Calculated properties

vacuum-separated Hf0.5Zr0.5O2 (011) slab containing 8 cation planes and constructed from the non-centrosymmetric orthorhombic structure (space group Pca2_1), 1×2 slab, polar along c, layer-by-layer Hf/Zr ordering, each 75 Å² cell carrying 3 added F⁻ on its positive face and 3 F in place of O on its negative face by r2SCAN+rVV10 (remark: not checked against measurements) → mean Bader charge of the cations in cation layer 7 from the face the polarization points toward 2.67 e, mean Bader charge of the cations in cation layer 8 from the face the polarization points toward 2.64 e